Simulation summary

compound & space group & case & method & result \\
\hline
PtPdNi₂ & P4mm & - & r2SCAN meta-GGA & near-Fermi-level density of states (DOS, window half-width ≈ 0.2 eV) 0.934 states/eV per atom; average Fermi velocity 3.571 10⁵ m/s; spin polarisation near the Fermi level -61.76 %; largest single-site spin moment (m_max) 0.873 μ_B \\
Pt₂Au & P3̄m1 & on the lattice of Pt2Pd & DFT (PBE) & near-Fermi-level density of states (DOS, window half-width ≈ 0.2 eV) 1.163 states/eV per atom; average Fermi velocity 4.148 10⁵ m/s \\
CaCuOS & Pmmm & at 20 GPa & SCAN & near-Fermi-level density of states (DOS, window half-width ≈ 0.2 eV) 0.227 states/eV per atom; average Fermi velocity 6.508 10⁵ m/s \\
PtPdNi₂Si₄ & Pm & - & revPBE & near-Fermi-level density of states (DOS, window half-width ≈ 0.2 eV) 0.283 states/eV per atom \\